Calculated properties

## MgHgTe2 in Pmn21, In substituting for Hg, 1 in 8
DFT-LDA results
remark: doubtful: it includes the strain energy of another functional's geometry
substitution energy: 0.39 eV

## Zn₃TiSc₂(110) in P4/mmm, 6.9 Å thick film
DFT (PBEsol) results
mean density of states in a window of roughly ±0.2 eV centred on EF: 1.181 states/eV per atom

## Pt2Si in I4/mmm, Ag substituting for Pt, 1 in 16
hybrid DFT (HSE06) results
mean density of states in a window of roughly ±0.4 eV centred on EF: 0.206 states/eV per atom

## Co₉WTa₂, (0001)-oriented film, ~12 Å slab cut parallel to the {111} planes of the cubic parent structure
OFR2 results
work function φ: 4.98 eV

## CoAgF₄ in Cmmm
r2SCAN+rVV10 results
remark: not the ground state
largest atomic spin magnetic moment: 3.105 μ_B

## Zn₂Cd₅STe₆ in P1
SG4 results
calculated largest energy gap near the Fermi level: 0.646 eV
calculated ε(lowest unoccupied) − ε(highest occupied): 0.646 eV

## Ti2Mo2Rh in I4/mmm
DFT (PBEsol) results
single-crystal elastic constant C33: 373.1 GPa
single-crystal elastic constant C44: 90.37 GPa
Poisson's ratio νH in the Hill approximation: 0.303
longitudinal sound speed in the polycrystalline material: 6.353 km s⁻¹
polycrystalline transverse sound velocity: 3.374 km s⁻¹
θD^el: 455.7 K

## Ir₄Sc₂Mg₂B in I4/mmm, N atom occupying a B lattice site, site fraction 1/4
HSEsol results
mean density of states in a window of roughly ±0.4 eV centred on EF: 0.172 states/eV per atom

## WAu in Pm-3m, (110) surface, 13.6 Å film
DFT (r2SCAN) results
work function φ: 5.00 eV

## Fe₄TmSi₂ in P4₂/mnm
DFT (PBEsol) results
net spin moment: 0.74 μ_B/atom

## Cd₂Mg₂S₃Te in R3m
DFT (r2SCAN) results
volume: 26.5 Å^3/atom

## W2Cr in Cmcm
DFT (r2SCAN) results
mean density of states in a window of roughly ±0.2 eV centred on EF: 0.472 states/eV per atom

## BiPu(110) in Fm-3m, 6.7 Å thick film
DFT-LDA results
remark: not the ground state
mean density of states in a window of roughly ±0.2 eV centred on EF: 6.039 states/eV per atom
spin polarisation of the electronic states near the Fermi level: 92.41 %
largest atomic spin magnetic moment: 5.333 μ_B

## Tl₂Cd₄Ag₂S₇Cl in P1, middle pair
DFT (r2SCAN) results
pair association energy (negative favors association): -1.138 eV

## Pb₃MgS₃Se in Cm
DFT (r2SCAN) results
heat of formation: -0.88 eV atom⁻¹

## Bi₂Na₂KRb₃ in P3m1, Te atom occupying a Bi lattice site (site 1 of 2), site fraction 1/8
DFT-LDA results
calculated ε(lowest unoccupied) − ε(highest occupied): 0.000 eV

## RhTeBr in P3m1
rVV10 results
calculated largest energy gap near the Fermi level: 0.462 eV
calculated ε(lowest unoccupied) − ε(highest occupied): 0.462 eV

## Bi₂NbCaO₈(100) in Cmmm, 10.4 Å thick film
SevenNet-0 (machine-learned potential) results
E_surf: 0.54 J m⁻²

## L12 Rh₃Ta
DFT (r2SCAN) results
mean density of states in a window of roughly ±0.4 eV centred on EF: 0.546 states/eV per atom

## Al₂TaSr₃O₉ in P-3m1, Zn atom occupying an Al lattice site, site fraction 1/6
DFT (PBEsol) results
substitution energy: 6.52 eV

## CaCu2Zn2 in I4/mmm, Ag substituting for Zn, 1 in 10
vdW-DF results
substitution energy: 0.29 eV

## Ni₈V in I4/mmm
MEAM (force field) results
Hill-averaged shear modulus GH: 98.35 GPa
isotropic Young's modulus in the Voigt–Reuss–Hill (VRH) scheme: 251.6 GPa
single-crystal elastic constant C11: 307.9 GPa
single-crystal elastic constant C12: 120.4 GPa
single-crystal elastic constant C13: 133.8 GPa
single-crystal elastic constant C33: 317.6 GPa

## Al₂GaPdLa in Imm2
PET-MAD-S 1.6 (machine-learned potential) results
Hill-averaged shear modulus GH: 34.55 GPa
isotropic Young's modulus in the Voigt–Reuss–Hill (VRH) scheme: 90.06 GPa
Poisson's ratio νH in the Hill approximation: 0.303
longitudinal sound speed in the polycrystalline material: 4.487 km s⁻¹
polycrystalline transverse sound velocity: 2.385 km s⁻¹
θD^el: 291.4 K

## Sc4AsS4 in I4/m, Ge substituting for As, 1 in 4
DFT (r2SCAN) results
substitution energy: 1.77 eV

## Al₆Co₆Nb₂WTa in I4mm
WC results
mean density of states in a window of roughly ±0.4 eV centred on EF: 0.870 states/eV per atom
spin polarisation of the electronic states near the Fermi level: 0.28 %
largest atomic spin magnetic moment: 0.434 μ_B

## CoMnBaP₂, (100)-oriented film, ca. 8 Å thick, outermost manganese exchanged for titanium
DFT (PBEsol) results
net spin moment: 0.30 μ_B/atom

## AlB₂N₃, O atom occupying a N lattice site in a sheet, 16.7% O doping
TASK results
remark: doubtful
calculated largest energy gap near the Fermi level: 2.820 eV
calculated ε(lowest unoccupied) − ε(highest occupied): 2.820 eV

## BaAg2SiSTe3 in P1, Sb substituting for S, 1 in 4
DFT (r2SCAN) results
remark: doubtful: it includes the strain energy of another functional's geometry
substitution energy: 2.28 eV

## Al₃In₂P₅ in Cm, neutral vacancy on the P sublattice (site 3 of 5), supercell size: 30 atoms
DFT (r2SCAN) results
average outward relaxation of the first-neighbor shell around the defect: -0.243 angstrom
largest displacement of a host atom: 0.408 angstrom

## ZrSc₄N₄(001) in I4/m, 8.9 Å thick film
PET-MAD-S 1.6 (machine-learned potential) results
E_surf: 1.49 J m⁻²

## Nb₃Si₂ in P4/mbm, Ga atom occupying a Nb lattice site (4-fold site), site fraction 1/18
DFT (PBEsol) results
substitution energy: 0.97 eV

## Ni₇Zr₂(001) in C2/m, 6.0 Å thick film
hybrid DFT (HSE06) results
mean density of states in a window of roughly ±0.2 eV centred on EF: 0.701 states/eV per atom